First-principles data

| compound | symmetry | method | remark | formation enthalpy [eV/atom] |
|---|---|---|---|---|
| Ag2HgPbTe4 (silver mercury lead telluride) | #121 | LDA | - | -0.05 |
| Cd3Zn4Te7 (cadmium zinc telluride) | #160 | LDA | - | -0.38 |
| CdZn2S3 (cadmium zinc sulfide) | #157 | OFR2 | doubtful: it includes the strain energy of another functional's geometry | -0.83 |
| Cu5Bi intermetallic | #12 | WC | doubtful: it includes the strain energy of another functional's geometry | 0.19 |
| HgBe2SSe2 | #156 | HSE06 | - | -0.63 |
| BaMgAsH | #156 | optB88-vdW | - | -1.02 |
| Pb2Ca2IBr7 | #8 | HSE06+D3(BJ) | - | -1.77 |
| SrCa2LaRh | P4/mmm | PBEsol | - | -0.24 |
| Rb2SrCd2O4 | C2/m | MACE-MPA-0+D3(BJ) (machine-learned potential) | - | -1.65 |
| YRhInAl4 intermetallic | #123 | HSE06 | doubtful: it includes the strain energy of another functional's geometry | -0.72 |
| Ga2SSe2 | #109 | PET-OMat-S (machine-learned potential) | - | -0.60 |
| In2Ga3AsBi4 | #160 | r2SCAN | - | -0.09 |
| W2CuAl | Pmmm | RPA@r2SCAN | - | 0.20 |
| CrCdInF6 (chromium cadmium indium fluoride) | #149 | HSE06 | - | -2.51 |
| La3Y3Zn3AlTl2 | #44 | r2SCAN | - | -0.41 |
| BaAu3Si (barium gold silicide) | #221 | r2SCAN+D4 | doubtful: it includes the strain energy of another functional's geometry | -0.51 |